DFT results

compound  case  theory  remark  base-10 logarithm of the equilibrium fractional coverage of the intact adsorbate at 250 °C, without reactions
Ru (0001), bare  thiophene adsorbed, supercell area 1.01 nm², p_gas = 10 Pa  transition-state theory on r²SCAN+rVV10  -  0.0
amorphous Al2O3 with 7.2 OH per nm²  Si3H8 adsorbed, 1.11 nm² cell, gas at 10 Pa  transition-state theory on ωB97M-V//r²SCAN+rVV10  not checked against measurements; includes a surface proton's move; one patch of a glass that a learned potential made; the slab has a lower form  -5.0
a-SiO₂ with an OH site density of 4.1 sites/nm²  tetrakis(dimethylamido)molybdenum adsorbed on a full inhibitor layer of (dimethylamino)trimethylsilane (bound by SiMe3(NMe2) + H* → SiC3H9* + C2H7N; 2.8 per nm²), supercell area 1.45 nm², p_gas = 10 Pa  transition-state theory on optB88-vdW//r²SCAN+rVV10  not checked against measurements; one patch of a glass that a learned potential made; the slab has a lower form; with estimated vibrations  -8.1
W (110), bare  tetrakis(tert-butoxo)hafnium adsorbed on a full inhibitor layer of (dimethylamino)trimethylsilane (bound by SiMe3(NMe2) → SiC5H14N* + ½ H2; 2.0 per nm²), supercell area 1.48 nm², p_gas = 10 Pa  transition-state theory on r²SCAN+rVV10  not checked against measurements; with estimated vibrations  -10.4
bare TiN(100) slab  hydridodimethylaluminium adsorbed, supercell area 1.16 nm², p_gas = 10 Pa  transition-state theory on rev-vdW-DF2//r²SCAN+rVV10  not checked against measurements  0.0
amorphous HfO2 with 6.7 OH per nm²  (2,4-dimethylpentadienyl)(ethylcyclopentadienyl)ruthenium adsorbed, 1.19 nm² cell, gas at 10 Pa  transition-state theory on r²SCAN+rVV10  not checked against measurements; one patch of a glass that a learned potential made  -1.4
amorphous Si₃N₄ film surface with NH₂ and NH site densities of 4.3 and 4.3 nm⁻², respectively  tetrakis(dimethylamido)molybdenum adsorbed, supercell area 1.16 nm², p_gas = 10 Pa  transition-state theory on r²SCAN+rVV10  not checked against measurements; one patch of a glass that a learned potential made; the reference surface relaxed to a lower form; the slab has a lower form  -7.4
Mo (110), bare  Mo(CO)6 adsorbed on a full inhibitor layer of methanethiol (bound by MeSH → CH3S* + ½ H2; 7.8 per nm²), supercell area 1.54 nm², p_gas = 10 Pa  transition-state theory on r²SCAN+rVV10  not checked against measurements; with estimated vibrations  -9.0